We ran r2SCAN+rVV10 on a regular Si-O bond near the interface of SiO2 on Si0.75Ge0.25(001) strained to Si (0.6 Å into the Si0.75Ge0.25 from interface 1, total charge 0, reaction: Si-O + H2 → Si-H + H-O) (remark: one path at one site in one model; the reactants have a lower arrangement; not checked against measurements) and found that its energy change from the isolated neutral site and gaseous H₂ to the initial state is 0.12 eV.
When an O atom (bonded to 3 In and 1 Zn; 3.58 Å from the defect) at an O vacancy (charge +2; the missing O was bonded to 2 In and 1 Zn; nearest metals Zn at 2.8 Å, In at 2.9 Å, Zn at 3.2 Å, In at 3.3 Å and Ga at 3.6 Å) in amorphous InGaZnO4 of low density (5.53 g/cm³) is calculated with LAK on r2SCAN geometries (remark: such values missed their lab check; a learned potential made the glass; the sign means little, as η is near 1), the C_Q (e²qQ/h) of ¹⁷O is -1.56 MHz.
We ran PBEsol on rescaled r2SCAN geometries on a free-standing (100) nanofilm (thickness 3.93 nm) of Cu (copper) in Fm-3m (conduction along [001] at 300 K, 22 atomic planes thick) (remark: not checked against measurements) and found that its Sharvin conductance per unit width is 55.5 G₀/nm, its Sharvin conductance per unit area is 1.10 ×10¹⁵ S/m², its ballistic conductance per unit area relative to bulk is 0.981 and its conductivity relative to bulk at the same constant relaxation time is 0.958.
We ran HSE06 on r2SCAN geometries on an O atom (bonded to 3 In and 1 Ga at 1.97 to 2.25 Å) in amorphous In-Ga-Zn-O (In:Ga:Zn = 2:2:1) (pristine structure from quench run 8) (remark: such values missed their lab check; a learned potential made the glass) and found that its C_Q (e²qQ/h) of ¹⁷O is 1.14 MHz.
We ran ωB97M-V//r2SCAN+rVV10 with a CCSD(T) cluster correction on the reaction O-AlMe2* + H2O + H2O → O-AlMe(OH)* + CH4 + H2O (co-reactant's ligand exchange; following O-H* + AlMe3 → O-AlMe2* + CH4; the grafted Al is bonded to one O and one OH of the surface) on low-cristobalite SiO₂(101) with 4.9 single silanol groups per square nanometre (1.63 nm² slab cell) (remark: not checked against measurements) and found that its reaction energy after desorption of the gaseous product, relative to the separated reactants is -1.58 eV, its reaction energy to the adsorbed product state, referenced to the separated reactants, before desorption is -2.20 eV and its total E_des of the two product gases is 0.62 eV.
When the reactant complex of the gas-phase abstraction Ru(EtCp)(dmpd) + OH → Ru(CH3C(CH2)CHC(CH2)CH2)(EtCp) + H2O (doublet; dmpd: 2,4-dimethylpentadienyl) is calculated with ωB97X-D3(BJ), the length of the C–H bond that is cleaved in the reaction is 1.10 Å, the C-H Mayer bond order (bond broken by the reaction) is 0.96, the oxygen–hydrogen distance for the bond that the reaction forms is 2.65 Å and the Mayer bond order for the oxygen–hydrogen bond established in the course of the reaction is 0.00.
We ran r2SCAN+rVV10 on (2,4-dimethylpentadienyl)(ethylcyclopentadienyl)ruthenium adsorbed on a full inhibitor layer of acetylacetone (enol) (bound by Hacac + NH2* → C5H7O2* + NH3; 3.4 per nm²), less one molecule per cell, on amorphous Si3N4 with 4.3 NH2 and 4.3 NH per nm² (1.16 nm² cell) (remark: not checked against measurements; crowded by its periodic images; one patch of a glass that a learned potential made; the slab has a lower form) and found that its adsorption energy of the intact molecule, negative when bound is -0.92 eV.
When NH₃ precursor or gas species adsorbed on hydroxylated anatase TiO₂(001), terminal OH site density 4.7/nm² (coverage 0.78 per nm², reacted: NH4 (with H from the surface, unbound)) is calculated with r2SCAN+rVV10 (remark: not checked against measurements; the real surface's reconstruction is left out; other products may be lower), the adsorption energy of the reacted state relative to the gas-phase molecule (negative if exothermic) is -0.97 eV.